Simulation summary

* reaction CH2C* + O* → CHC* + OH* on the Mo(110) surface: RPBE//rev-vdW-DF2 (remark: only an estimate, as no saddle converged) activation barrier from reactants adsorbed at infinite separation 1.13 eV
* reaction Ru(PhEt)* + O* → Ru* + cyclo[C(CH2CH3)(O)CHCHCHCHCH]* on Ru(0001), PhEt: ethylbenzene: RPBE//rev-vdW-DF2 (remark: only an estimate, as no saddle converged) activation barrier from reactants adsorbed at infinite separation 2.64 eV
* reaction Rh(hfac)(CO)2* + O* → Rh(CO)2* + CF3C(O)2CHC(CF3)O* on Rh(211), hfac: hexafluoroacetylacetonate: r²SCAN+rVV10//rev-vdW-DF2 (remark: the same calculation in rev-vdW-DF2 missed its lab check; the path may rise further; the barrier may be too low, as DFT didn't follow the whole path; a much lower path may exist; only an estimate, as no saddle converged; the slab's lower magnetic state isn't used) activation barrier from reactants adsorbed at infinite separation 1.28 eV
* reaction CCHCH2CHCCHCH2CO* + O* → CCHCH2CHCCCH2CO* + OH* on the Ir(111) surface: optB88-vdW//rev-vdW-DF2 (remark: the same calculation in rev-vdW-DF2 missed its lab check; the barrier may be too low, as DFT didn't follow the whole path) activation barrier from reactants adsorbed at infinite separation 1.36 eV